DFT results

- tetragonal HfTiN (hafnium titanium nitride) (space group No. 129), at the lattice parameters of HfCrN: BEEF-vdW density of states within about 0.2 eV of the Fermi energy 0.755 states/eV per atom
- U3Si (space group I4/mcm), +3.6% biaxial strain in the (100) plane: r²SCAN density of states within about 0.2 eV of the Fermi energy 2.017 states/eV per atom, elastic strain energy 44.33 meV/atom, mean in-plane stress σ_∥ (positive = tensile) 9.797 GPa
- Cu2HgGeSe3Te (space group Cm), +3.6% uniaxial strain along [010]: vdW-DF-cx density of states within about 0.2 eV of the Fermi energy 0.079 states/eV per atom
- TaSn2S4Se2 (space group C2/m): rev-vdW-DF2 density of states within about 0.2 eV of the Fermi energy 0.232 states/eV per atom
- trigonal NbTiMoS6 (niobium titanium molybdenum sulfide) (space group No. 156), -1% (0001) biaxial strain: GFN1-xTB (tight binding) (remark: doubtful: it relaxed to a cell whose proportions differ from the given one's by over 8%) density of states within about 0.2 eV of the Fermi energy 0.681 states/eV per atom, elastic strain energy 1.574 meV/atom, mean in-plane stress σ_∥ (positive = tensile) -1.780 GPa
- Ni5TlP (space group P4/mmm): LDA (VWN) density of states within about 0.2 eV of the Fermi energy 0.261 states/eV per atom
- Lu2WMo (space group P4mm): LAK density of states within about 0.2 eV of the Fermi energy 0.630 states/eV per atom, mean carrier speed at the Fermi energy 3.965 10⁵ m/s
- tetragonal NbGe2 (niobium germanide) (space group No. 139), -1.5% (001) biaxial strain: DFT-LDA density of states within about 0.2 eV of the Fermi energy 0.305 states/eV per atom, mean carrier speed at the Fermi energy 6.862 10⁵ m/s